Simulation summary

compound, case, theory, remark, "Bader charge of Ti (with the core hole, counting its charge) [e]"
"fluorinated anatase TiO2(101), with 5.2 terminal F and 5.2 bridging F per nm²", "surface Ti atom (bonded to F and 4 O, and to O of the adsorbate; 1.8 Å below the adsorbate-free surface's top heavy atom) beside reacted MoO2Cl2 (turned into Cl2FMoO2 (with F from the slab, on F and Ti)), coverage 0.86 per nm²", r²SCAN on r²SCAN+rVV10 geometries, "other products may be lower; less sure, as electrons probably drifted into a level that the hole pulls down", 2.15